crystal, case, method, remark, result
out-diffusion of H toward the Si/Ti-terminated C54 TiSi2(131) surface, "axes a < b < c, the most weakly bound atom of an adsorbed layer of 9.5 H atoms/nm² (7 per cell), with the others left on the surface, from its most stable site up to 2.15 Å deep to that on the surface", rev-vdW-DF2, not checked against measurements, overall ΔE‡ (no ZPE correction) 0.23 eV; shift in activation energy due to zero-point vibrations -0.03 eV; attempt frequency ν0 (T = 300 °C) 7.8e+12 s⁻¹
hydroxylated monoclinic HfO2(-111) surface bearing 2.3 terminal OH and 2.3 bridging OH per nm², "reaction O-H* + ZnCl2 → O-ZnCl* + HCl (first ligand exchange), lateral cell size 1.31 nm²", HSE06-D3(BJ)//r2SCAN+rVV10, "r2SCAN+rVV10 missed its lab check on barriers; the path ends above the lowest product, and the step's own rise may be far lower", overall energy barrier including desorption (largest rise from any state to a subsequent one) 3.00 eV
H penetration into stepped Rh(211), "adsorbed hydrogen at 9.9 atoms per nm² (7 per cell), only the most loosely bound atom below the surface, moving from its most favorable site at most 2.15 Å deep to the most favorable one between 2.15 and 4.3 Å deep", BEEF-vdW on rescaled rev-vdW-DF2 geometries, not checked against measurements, overall ΔE‡ (no ZPE correction) 0.44 eV
N out-diffusion at the ferromagnetic Co(0001) surface, "N coverage 4.2 atoms/nm² (2 per cell), most weakly bound atom moving from its most stable subsurface site (depth ≤ 2.15 Å) to its most stable surface site, the rest staying adsorbed", RPBE on rescaled rev-vdW-DF2 geometries, not checked against measurements; a lower route may have been missed, overall ΔE‡ (no ZPE correction) 0.43 eV
sixfold-coordinated site on ScF3(100), "ligand transfer F* + HCl → Cl* + HF, which hands Cl to a top Sc atom (originally bonded to 6 F), A = 1.62 nm² per surface cell", rev-vdW-DF2//r2SCAN+rVV10, r2SCAN+rVV10 missed its lab check on barriers; a barrierless path may exist; a higher saddle may lie on the way; a lower path may exist; a more strongly bound state lies off this path, overall barrier including desorption (largest rise from any state to a later one) 1.13 eV
HfF4 in the amorphous phase, "ligand transfer F* + In(CH3)3 → CH3* + InF(CH3)2, which hands CH3 to a top Hf atom (originally bonded to 6 F), A = 1.39 nm² per surface cell", HSE06-D3(BJ)//r2SCAN+rVV10, r2SCAN+rVV10 missed its lab check on barriers; no saddle was found; one site of one small amorphous model; the barrier from the intact adsorbed state is unknown, overall barrier including desorption (largest rise from any state to a later one) 2.26 eV
hydroxylated hexagonal La2O3(0001) (10.0 OH nm⁻²), "reaction OH* + HCOOH → O2CH* + H2O (surface group's replacement), lateral cell area of 1.20 nm²", RPBE//r2SCAN+rVV10, not checked against measurements; no saddle was found; the product isn't quite the equation's, overall energy barrier including desorption (largest rise from any state to a later one) 0.09 eV
inward diffusion of B at the Nb(110) surface, "1.6 B atoms/nm², from its most stable site up to 2.15 Å deep to that 2.15 to 4.3 Å deep", BEEF-vdW on rescaled rev-vdW-DF2 geometries, not checked against measurements, overall ΔE‡ (no ZPE correction) 1.36 eV
"Si(100)-(2×1), with one H on each dimer atom", "reaction Si-H* + Cu(dmap)2 → Si-Cu(dmap)* + Hdmap (ligand exchange on a hydrogen-ended surface; dmap = 1-dimethylamino-2-propoxo), 1.18 nm² cell", rev-vdW-DF2//r2SCAN+rVV10, not checked against measurements; a lower path may exist; the saddle may be that of another motion, overall energy barrier including desorption (largest rise from any state to a later one) 0.87 eV
Ta(110) + 0.8 Cl nm⁻² (terrace), "etch step *TaCl + *Cl → TaCl2(g) (the Ta is an adatom, and takes Cl from the terrace), A = 1.23 nm² per surface cell", RPBE//r2SCAN+rVV10, not checked against measurements; a higher saddle may lie on the way; its electronic state is in doubt; the open-shell product is less sure, overall barrier including desorption (largest rise from any state to a later one) 4.27 eV
β-Si3N4(0001) substrate with reactive-site densities of 6.0 NH2/nm² and 6.0 NH/nm², "reaction N-H* + N-SiH2Cl* → (N)2SiH2* + HCl (later ligand exchange; following N-H* + SiH2Cl2 → N-SiH2Cl* + HCl; the grafted Si is bonded to one NH of the surface), lateral cell area of 1.50 nm²", ωB97M-V//r2SCAN+rVV10, "r2SCAN+rVV10 missed its lab check on barriers; may be largely strain; other bonds change too; the path ends above the lowest product, and the step's own rise may be far lower", overall energy barrier including desorption (largest rise from any state to a later one) 1.86 eV
S migration (inward) at ZrSi2(021) (Si termination), "axes labelled so that c < a < b, coverage 1.6 nm⁻² S, lowest-energy site on the surface to lowest-energy site ≤ 2.58 Å below it", BEEF-vdW on rescaled rev-vdW-DF2 geometries, not checked against measurements, overall ΔE‡ (no ZPE correction) 4.85 eV
a-SiO2 (1.4 free OH nm⁻²), "etch step (*O)2SiF2 + HF(g) + H2O(g) → (*O)SiF3 + *OH + H2O(g) (HF breaking the Si-O back bond, with H2O as the proton's relay; once the site has reacted with 1 HF), at the Si atom initially bonded to two F (1.58, 1.58 Å) and two O (1.59, 1.60 Å), 1.60 Å bond cleaved, 1.45 nm² surface cell", r2SCAN+rVV10, "this method missed its lab check on barriers; a better way to the gas may need less; a higher saddle may lie on the way; one patch of a glass that a learned potential made; one site of one small amorphous model; the saddle covers only a later part of the step; the saddle may be that of another motion; the surface is metastable, as it has a lower form", "overall energy barrier (largest increase from any state to a subsequent one, including desorption) 1.21 eV"
outward N diffusion at NiAl(100) (Al-terminated), "N coverage 4.5 atoms/nm² (3 per cell), most weakly bound atom moving from its most stable subsurface site (depth ≤ 2.15 Å) to its most stable surface site, the rest staying adsorbed", RPBE on rescaled rev-vdW-DF2 geometries, not checked against measurements, overall ΔE‡ (no ZPE correction) 0.02 eV
outward H diffusion at Al3Ta(110) (Al-terminated), "H areal density 1.4 nm⁻², from the energetically preferred site 2.15–5 Å below the surface to that in the top 2.15 Å", BEEF-vdW on rescaled rev-vdW-DF2 geometries, not checked against measurements, overall ΔE‡ (no ZPE correction) 0.34 eV
"fluorinated wurtzite ZnO(10-10), with 11.9 F per nm²", "ligand transfer F* + Al(NMe2)3 → NMe2* + AlF(NMe2)2, which hands NMe2 to a top Zn atom (originally bonded to 4 F and 1 O), 1.34 nm² cell", r2SCAN+rVV10, "this method missed its lab check on barriers; a lower path may exist; a more strongly bound state lies off this path; its electronic state is in doubt; the surface is metastable, as it has a lower form", overall barrier including desorption (largest rise from any state to a later one) 1.69 eV
4H-SiC(0001) surface with each topmost Si atom terminated by one H atom, "etch step (*C)3Si• + Br2(g) → (*C)3SiBr + Br(g) (the dangling bond taking Br from Br2), 0.98 nm² slab model", HSE06-D3(BJ)//r2SCAN+rVV10 with a ωB97M-V cluster correction, r2SCAN+rVV10 missed its lab check on barriers; no saddle was found; on the hexagonally stacked one of this polytype's two terraces; semilocal DFT tends to lower or remove radicals' barriers, "overall energy barrier (largest increase from any state to a subsequent one, including desorption) 0.21 eV"
amorphous Ta2O5 with 4.7×10¹⁴ OH/cm², "reaction O-H* + Ti(OiPr)4 → O-Ti(OiPr)3* + iPrOH (first ligand exchange), lateral cell area of 1.27 nm²", ωB97M-V//r2SCAN+rVV10, "r2SCAN+rVV10 missed its lab check on barriers; one patch of a glass that a learned potential made; the path ends above the lowest product, and the step's own rise may be far lower", overall energy barrier including desorption (largest rise from any state to a later one) 1.25 eV
S migration (inward) at IrSi(011) (Si termination), "b < a < c setting, S coverage 1.3 nm⁻², lowest-energy site ≤ 2.15 Å deep → lowest-energy site 2.15–4.3 Å deep", BEEF-vdW on rescaled rev-vdW-DF2 geometries, "not checked against measurements; metastable, as a structure with a displaced host atom lies over 1 eV lower; a whole plane shifted sideways, so it may depend on the slab's size", overall ΔE‡ (no ZPE correction) 1.29 eV
Ru(10-10) + 1.1 F nm⁻² (terrace), "etch step *RuO2 + *F → RuO2F(g) (the Ru is an adatom, and takes F from the terrace), A = 0.92 nm² per surface cell", r2SCAN+rVV10, not checked against measurements; r2SCAN+rVV10's magnetism here may be an artefact; the open-shell product is less sure, overall barrier including desorption (largest rise from any state to a later one) 6.69 eV
outward O diffusion at the N-terminated (10-11) surface of ε-TaN, "O coverage 4.8 nm⁻² (4 per cell), least strongly bound atom, lowest-energy site at depth 2.15–4.3 Å → lowest-energy subsurface site at depth ≤ 2.15 Å, others stay on the surface", BEEF-vdW on rescaled rev-vdW-DF2 geometries, not checked against measurements; the saddle leads to a state with a displaced host atom, overall ΔE‡ (no ZPE correction) 2.99 eV
"fluorinated α-Al2O3(0001), with 10.2 F per nm²", "ligand transfer F* + Hhfac → hfac* + HF, which hands hfac to a top Al atom (originally bonded to 2 O and 2 F), 1.37 nm² cell", r2SCAN+rVV10, this method missed its lab check on barriers; a more strongly bound state lies off this path; the starting site has a lower form, overall barrier including desorption (largest rise from any state to a later one) 0.69 eV
N migration toward the interior of TiSi at its Si/Ti-terminated (210) facet, "axes b < c < a, 1.0 N atoms/nm², from its most stable site on the surface to that up to 2.15 Å deep", RPBE on rescaled rev-vdW-DF2 geometries, not checked against measurements; a lower route may have been missed, overall ΔE‡ (no ZPE correction) 1.39 eV
α-phase AlF3(11-20), "ligand transfer F* + SiCl2(CH3)2 → Cl* + SiFCl(CH3)2, which hands Cl to a top Al atom (originally bonded to 5 F), A = 1.39 nm² per surface cell", RPBE//r2SCAN+rVV10, r2SCAN+rVV10 missed its lab check on barriers; a more strongly bound state lies off this path, overall barrier including desorption (largest rise from any state to a later one) 0.71 eV
N migration toward the surface in the Al-terminated γ-TiAl(110) slab, "indices of the four-atom cell, 1.5 N atoms/nm², from its most stable site up to 2.15 Å deep to that on the surface", BEEF-vdW on rescaled rev-vdW-DF2 geometries, not checked against measurements, overall ΔE‡ (no ZPE correction) 1.80 eV
outward C diffusion at Ti(0001), "C areal density 1.9 nm⁻², from the energetically preferred site 2.15–4.3 Å below the surface to that in the top 2.15 Å", rev-vdW-DF2, "this method missed its lab check; magnetic, but relaxed without spin; a whole plane shifted sideways, so it may depend on the slab's size", overall ΔE‡ (no ZPE correction) 1.61 eV; shift in activation energy due to zero-point vibrations -0.03 eV; attempt frequency ν0 (T = 300 °C) 8.9e+12 s⁻¹
N migration toward the interior of CoSi at its Co/Si-terminated (100) facet, "adsorbed nitrogen at 5.1 atoms per nm² (4 per cell), only the most loosely bound atom below the surface, moving from its most favorable site at most 2.15 Å deep to the most favorable one between 2.15 and 4.3 Å deep", BEEF-vdW on rescaled rev-vdW-DF2 geometries, "not checked against measurements; magnetic, but relaxed without spin; the saddle leads to a state with another adatom moved", overall ΔE‡ (no ZPE correction) 2.48 eV
B migration (inward) at PtSi(011) (Si termination), "b < a < c, 1.3 × 10¹⁴ cm⁻² B, initial state the most stable surface site, final state the most stable site up to 2.37 Å deep", r2SCAN+rVV10 on rescaled rev-vdW-DF2 geometries, "not checked against measurements; metastable, as a structure with a displaced host atom lies lower; a lower route may have been missed; a lower minimum on the outer side makes the barrier from there higher; the saddle leads to a state with a displaced host atom", overall ΔE‡ (no ZPE correction) 1.52 eV
β-ZrF4(100) with one added ZrF4 unit, "ligand transfer F* + Zn(C2H5)2 → C2H5* + ZnF(C2H5), which hands C2H5 to the added Zr atom (originally bonded to 6 F), 1.54 nm² cell", r2SCAN+rVV10, this method missed its lab check on barriers; a lower path may exist; the product has a lower form, overall barrier including desorption (largest rise from any state to a later one) 2.45 eV
outward N diffusion at Mo(100), "from the preferred subsurface site in the top 2.15 Å to the preferred adsorption site, at 1.3 N atoms per nm²", BEEF-vdW on rescaled rev-vdW-DF2 geometries, "the same calculation in rev-vdW-DF2 missed its lab check; run without spin, though it may be magnetic", overall ΔE‡ (no ZPE correction) 1.76 eV
"hydroxylated TiO2 (anatase) (001), 4.7 terminal OH/nm^2", "reaction O-H* + Ti(OEt)4 → O-Ti(OEt)3* + EtOH (first ligand exchange), lateral cell area of 1.28 nm²", RPBE//r2SCAN+rVV10, "r2SCAN+rVV10 missed its lab check on barriers; no saddle was found; other bonds change too; the barrier from the intact adsorbed state is unknown; the path ends above the lowest product, and the step's own rise may be far lower; the path is probably at a poor site", overall energy barrier including desorption (largest rise from any state to a later one) 0.56 eV
inward diffusion of H at the TiN(100) surface, "1.4 H nm⁻², initial state: lowest-energy site ≤ 2.15 Å deep, final state: lowest-energy site 2.15–4.3 Å deep", RPBE on rescaled rev-vdW-DF2 geometries, not checked against measurements, overall ΔE‡ (no ZPE correction) 1.06 eV